DFT results

Li3Zn2SbO6 (C2/m, monoclinic) was studied in HSE06 hybrid DFT (remark: without LO-TO splitting), where its top optical phonon equals 653 cm⁻¹.
Within HSE06 hybrid DFT, Ga4GeO7 (Pmn21, orthorhombic) is found to have a lattice thermal conductivity along a at 300 K by the Boltzmann equation in HSE06 of 2.97 W/(m K), a lattice thermal conductivity along b at 300 K by the Boltzmann equation in HSE06 of 3.94 W/(m K), a lattice thermal conductivity along c at 300 K by the Boltzmann equation in HSE06 of 3.95 W/(m K), a free path beyond which half of the heat is carried at 300 K by the Boltzmann equation in HSE06 of 33.2 nm, a mean lattice thermal conductivity with one isotope of each element at 300 K by the Boltzmann equation in HSE06 of 3.64 W/(m K) and a share of the heat-carrying phonons' scattering that is by four-phonon collisions at 300 K by the Boltzmann equation in HSE06 of 26.1 %.
Within r2SCAN+rVV10, Sb3Te2S2 (C2/m) is found to have a density of 5.49 g/cm³, an energy above competing phases of 120 meV/atom, a cohesive energy of 2.86 eV/atom and a states at Fermi level of 0.24 per eV per atom.
the thulium iron germanide Tm3Fe2Ge3 (Cmcm, orthorhombic) was studied in r2SCAN meta-GGA (remark: 4f moments left out), where its net moment equals 0.0 μB per atom.
the zinc indium telluride Zn3In2Te6 (C2, monoclinic) was studied in r2SCAN+U, where its computed least direct gap equals 1.21 eV.
Within Meep, on r2SCAN with the gap of HSE06, the copper palladium fluoride CuPdF4 (P21/c, monoclinic) is found to have a wire-grid extinction ratio at 193 nm of 2.5 dB and a wire-grid transmittance at 193 nm of 71 %.
Within a model fitted to full electron-phonon transport (PBEsol, on bands fitted to HSE06's), the barium hafnium nitride BaHfN2 (P4/nmm, tetragonal) is found to have a best power factor with electrons, as a mean over directions, by a model fitted to full matrix elements of 6.3 μW/(cm K²).
Within r2SCAN meta-GGA, La2Rh4Zn3 intermetallic (R-3m, rhombohedral) is found to have a shear modulus of 38 GPa and a Young's modulus of 103 GPa.
Within r2SCAN+U, CaLaMnSbO6 (Pc, monoclinic) is found to have an energy of formation of -2.7 eV per atom.
Within r2SCAN meta-GGA, the (100) facet of Li2BeSiS4 (I-4, tetragonal) is found to have a surface energy of 0.6 J/m².
NaLi2Pb3 intermetallic (P6/mmm, hexagonal) was studied in r2SCAN meta-GGA, where its shear modulus equals 15 GPa and its Young's modulus equals 38 GPa.
MgHf3Co8 (P3m1) was studied in r2SCAN meta-GGA, where its net moment equals 0.8 μB per atom.